Computed values

| formula | space group | functional | remark | highest-frequency Γ mode without LO–TO splitting [cm^-1] |
|---|---|---|---|---|
| HfNi6Ge6 | P6/mmm, No. 191 | DFT (PBEsol) | without LO-TO splitting | 347 |